CoAu<sub>5</sub> in Cmmm, lattice fixed to that of CoPt<sub>5</sub> by PBEsol (remark: doubtful) → mean density of states in a window of roughly ±0.2 eV centred on E<sub>F</sub> 0.902 states/eV per atom
TaWMo<sub>2</sub>C<sub>4</sub> in P3m1, (0001) plane strained biaxially by +2%, remaining dimensions unchanged by LDA → mean density of states in a window of roughly ±0.2 eV centred on E<sub>F</sub> 0.357 states/eV per atom
Sc<sub>3</sub>HfCo<sub>4</sub> in Pmmm by BEEF-vdW → mean density of states in a window of roughly ±0.2 eV centred on E<sub>F</sub> 0.426 states/eV per atom, DOS spin polarization near E<sub>F</sub> 47.35 %, largest local magnetic moment (spin contribution) 0.623 μ_B
C<sub>4</sub>H<sub>6</sub>N<sub>6</sub>S<sub>3</sub> in C2/c by HSE06+D3(BJ) (remark: doubtful) → conduction-band effective mass 4.76 mₑ
VPd<sub>2</sub>Au in R-3m by SevenNet-0 (machine-learned potential) → θ<sub>D</sub> from the mean sound velocity 226.1 K
ZrNbNi<sub>2</sub>Si<sub>4</sub> in P4mm by PBEsol → mean atomic volume 14.2 Å3/atom
orthorhombic Lu2NiIrAl4 in #38, (010) in-plane biaxial strain of +3% by r²SCAN → maximum first-shell bond length around nickel 3.007 Å, lattice strain Δd/d<sub>0</sub> of the (010) planes -2.615 %
CS<sub>2</sub> in Pbcn by SCAN+rVV10 → calculated E<sub>g</sub> (direct) 3.413 eV
BaGe2PdSi in I4mm by r²SCAN+rVV10 (remark: doubtful: it includes the strain energy of another functional's geometry) → E<sub>form</sub> -0.58 eV/atom
FeGa<sub>6</sub>Ge<sub>2</sub> in P-62m, lattice fixed to that of FeAl<sub>6</sub>Ge<sub>2</sub> by LDA → mean density of states in a window of roughly ±0.2 eV centred on E<sub>F</sub> 0.327 states/eV per atom
D03 Fe<sub>3</sub>Al by LDA → calculated band gap 0.00 eV; vs measured: band gap = 0 eV (metallic, no gap)
Ti<sub>4</sub>Co<sub>8</sub>Sn<sub>3</sub>Si in R-3m by r²SCAN → magnetic moment 0.50 μ_B/atom
IrSb in Fm-3m by HSE06 → calculated band gap 0.00 eV
CeCuCd in P-62m by HSE12s → calculated band gap 0.00 eV
Fe<sub>5</sub>Pb in P-3m1, non-spin-polarized by PBEsol+SOC → mean density of states in a window of roughly ±0.2 eV centred on E<sub>F</sub> 1.926 states/eV per atom, E − E<sub>FM</sub> (reference started ferromagnetic) 339.5 meV per Fe atom
SiGeS4 in I-4, -1% biaxial strain in the (100) plane by r²SCAN → conduction-band effective mass 0.90 mₑ
Rb<sub>2</sub>Na<sub>2</sub>AuBr<sub>2</sub>Cl in P2/m by LDA → conduction-band effective mass 0.40 mₑ
VHf<sub>2</sub>SeS<sub>5</sub> in Cm, at 2 GPa by PBEsol → magnetic moment 0.12 μ_B/atom
Sn<sub>2</sub>Pb<sub>5</sub>Si in Pmm2 by LAK → calculated band gap 0.00 eV
La<sub>3</sub>Au<sub>3</sub>Sb<sub>2</sub>AsH<sub>3</sub> in R3 by WC → hole effective mass (harmonic mean over directions) 0.205 mₑ
beta-PbO2 in P42/mnm, +2% biaxial strain in the (001) plane by CHGNet 0.3.0 (machine-learned potential) → strain-induced change in total energy 4.170 meV atom⁻¹, average in-plane stress (σ<sub>xx</sub> + σ<sub>yy</sub>)/2 (tensile > 0) 1.836 GPa
Y<sub>2</sub>NiO<sub>4</sub> in I4/mmm by GAM → magnetic moment 0.00 μ_B/atom
ordered Sn<sub>0.5</sub>Ge<sub>1.5</sub>Pb<sub>3</sub> in Imm2 by PET-MAD-S 1.6 (machine-learned potential) → bulk modulus K 41 GPa
TbMnSb<sub>2</sub> in P4/nmm by PBEsol → magnetic moment 1.44 μ_B/atom